Computed values

r2SCAN+rVV10 predicts that a WSe2/PbI2 van der Waals heterostructure has an interfacial binding energy (E_b) of 11.84 meV Å⁻², an interlayer distance of 3.656 Å and an interface dipole barrier of 0.04 eV.
r2SCAN+rVV10 predicts that a W0.75Mo0.25S2/PtTeS van der Waals heterostructure has an interfacial binding energy (E_b) of 16.56 meV Å⁻², an interlayer distance of 3.316 Å and an interface dipole barrier of -0.135 eV.
r2SCAN+rVV10 gives WS2 on PbI2 an interfacial binding energy (E_b) of 11.86 meV Å⁻², an interlayer distance of 3.595 Å and an interface dipole barrier of 0.055 eV.
r2SCAN+rVV10 predicts that a SnS/PbFI van der Waals heterostructure has an interfacial binding energy (E_b) of 13.06 meV Å⁻², an interlayer distance of 3.602 Å and an interface dipole barrier of 0.141 eV.